Q: What does rev-vdW-DF2//r2SCAN+rVV10 give for the reaction H* + H* → H2(g) (recombinative desorption) at the two atoms of one dimer (Ge-H and Ge-H) on unrelaxed (coherent) Si0.5Ge0.5(001)-(2×1) layer with the in-plane lattice of Si, −2.0% strain, H-terminated surface (2.36 nm² cell) (remark: not checked against measurements; one random arrangement of the alloy; other bonds change too; the surface rearranged as it relaxed)?
A: The reaction energy (to the separated products) is 1.01 eV, the reaction energy (to the adsorbed products, before desorption) is 0.95 eV and the desorption energy of the gaseous product is 0.05 eV.

Task: estimate the rev-vdW-DF2//r2SCAN+rVV10 result for the etch step *TiBr + HBr(g) → *TiBr-Br + H (on 1 O) (HBr splitting its H-Br bond; once the site has reacted with 1 HBr) on adsorbate-free rutile-type TiO2(110) (1.15 nm² cell) (remark: not checked against measurements; other bonds change too; sensitive to the slab's thickness; the product isn't quite the equation's).
Answer: reaction energy (from the separated reactants to the product) -0.37 eV